Simulation summary

| Compound | Space group | System | Functional | Result |
|---|---|---|---|---|
| tetragonal LaNb2Al4 | I4/mmm, No. 139 | - | r²SCAN | lattice constant a 7.049 angstrom; cell length c 5.467 angstrom |
| CsPtF6 | - | film with its surfaces parallel to the (11-20) planes, ≈8-Å-thick layer, indices in the ordered crystal's lattice basis | GGA-PBEsol | lattice constant a 5.336 angstrom; lattice parameter b 7.039 angstrom; average nearest-neighbor distance 2.044 angstrom; thickness d from the bottommost to the topmost atom 6.702 angstrom |
| TiCu4 | I4/m | Mg substituting for Ti, 1 in 6 | r²SCAN | lattice constant a 5.842 angstrom; cell length c 3.615 angstrom; doped-site bond distance d_avg, averaged over the 12 nearest neighbours 2.614 angstrom; volumetric strain based on volume per atom 0.163 % |
| rhombohedral Nb3W4 | R-3m, No. 166 | - | r²SCAN | lattice constant a 4.546 angstrom; cell length c 19.53 angstrom |
| orthorhombic LaCo5P3 | Cmcm, No. 63 | - | r²SCAN | lattice constant a 3.604 angstrom; lattice parameter b 11.38 angstrom; cell length c 11.35 angstrom |
| wurtz-stannite Cu2CdSiSe4 | - | Nb-on-Cd substitution, 1 in every 4 substituted | r²SCAN | lattice constant a 8.011 angstrom; lattice parameter b 6.809 angstrom; cell length c 6.554 angstrom; doped-site bond distance d_avg, averaged over the 4 nearest neighbours 2.562 angstrom; volumetric strain based on volume per atom -0.299 % |
| tetragonal BeAg2GeS4 | I-4, No. 82 | Se-on-S substitution, with 12.5% selenium | HSE06 | lattice constant a 5.709 angstrom; cell length c 9.945 angstrom; doped-site bond distance d_avg, averaged over the 4 nearest neighbours 2.473 angstrom; volumetric strain based on volume per atom 1.923 % |
| tetragonal ordered Ta0.5Nb2.5W | I4/mmm, No. 139 | - | r²SCAN | lattice constant a 4.603 angstrom; cell length c 13.14 angstrom; crystal density 12.08 g/cm^3; average nearest-neighbor distance 2.807 angstrom; smallest interatomic separation 2.790 angstrom |